Calculated properties

At the GGA-PBEsol level, Fe substituting for Zn (next to 1 Se and 3 Te) in MgZn3Se2Te2 [P3m1] (1 in 12) shows a calculated ε(lowest unoccupied) − ε(highest occupied) of 0.000 eV. At the DD-RSH-CAM level, the point defect Te_Ga in hexagonal GaInO3 (12.5% Te-doped) shows a calculated ε(lowest unoccupied) − ε(highest occupied) of 0.000 eV. At the GGA-PBEsol level, the neutral point defect Mn_Sn in trigonal Ba3MnO9Sn2 [No. 164] (30-atom supercell) shows a calculated ε(lowest unoccupied) − ε(highest occupied) of 0.000 eV. According to SCAN, a neutral Mg interstitial in MgMnCr4Se8 [F-43m] (28-atom cell) has a calculated ε(lowest unoccupied) − ε(highest occupied) of 0.000 eV.